Task: estimate the hybrid DFT (HSE06) result for Sr on Hf's site next to Ta on Hf's site in HfO2 (space group Pca21) (charge 0, spin 1/2, about C1 symmetry, nucleus: O with 3 Hf at 2.03 to 2.14 Å, 4.55 Å from the atom with the most spin) (remark: this charge is never the stable one; the electron may be partly the host's own).
Answer: ¹⁷O A-tensor eigenvalue of smallest magnitude 0.14 MHz, principal component of A(¹⁷O) with the second-largest magnitude 0.23 MHz, largest-magnitude principal value of the ¹⁷O hyperfine tensor -8.05 MHz and core correction A1c to the ¹⁷O Fermi-contact hyperfine coupling 2.21 MHz

Task: estimate the rev-vdW-DF2//r2SCAN+rVV10 result for aniline adsorbed on α-cristobalite SiO2(101) with 4.9 NH2 per nm² (non-dissociative adsorption, θ = 0.61 nm⁻²) (remark: not checked against measurements; the surface is metastable, as it has a lower form).
Answer: binding energy to the surface (negative if bound) -0.66 eV